According to DD-RSH-CAM, a Mn substitutional on Ta in anosovite-type Ta3N5 (8f position, CN = 6 (N), average neighbour distance 2.09 Å) has a nearest-neighbor Mn-N distance (charge state -2) of 1.97 Å and a magnitude of the Mn displacement from its lattice site for defect charge -2 of 0.15 Å.